DFT results

manganese oxide MnO (Cmc21, #36) by HSE06 hybrid DFT → calculated bandgap 2.0 eV [experiment: MnO (Fm-3m): band gap 3.6 eV (298 K)]
Ca1 Cl2 N2 (C2/m, #12) by MACE-MPA-0+D3(BJ) (machine-learned potential) (remark: without LO-TO splitting) → ω_max(Γ) 2392 cm-1
cadmium aluminum oxide Cd2Al2O5 (Ima2, #46) by HSE06 hybrid DFT (remark: doubtful: it includes the strain energy of another functional's geometry) → formation enthalpy -2.2 eV per atom
scandium palladium antimonide ScPd2Sb (I4/mmm, #139) by GGA-PBEsol → volume per atom 17 A^3/atom
Sb3AlN3P (P3m1), on the lattice of In3AlN3P by r2SCAN+SOC → N(E) within ~0.2 eV of EF 0.321 states/eV per atom
Mo2RhPt (P4/mmm) by PET-OMAD-S (machine-learned potential) → K0 272 GPa
HgBiAs (P3m1) by r2SCAN+SOC → N(E) within ~0.4 eV of EF 0.298 states/eV per atom
Ca-Cu-Ag compound Ca10CuAg (I4/mmm, #139) by r2SCAN+rVV10 → volume per atom 36 A^3/atom